r²SCAN+D3(BJ) run on ordered Cs1.5Rb0.5Te (P-4m2, #115), under biaxial strain of +1.5% in the (001) plane, other dimensions fixed finished: lowest zone-centre optic mode frequency (negative when imaginary) = 36.97 1/cm, one-third of the trace of the high-frequency dielectric tensor = 3.268, mean long-wavelength refractive index = 1.808, birefringence Δn (ne − no) = -0.003
rVV10 run on LuHAt2 (P6_3/mmc, #194) finished: lowest zone-centre optic mode frequency (negative when imaginary) = 11.97 1/cm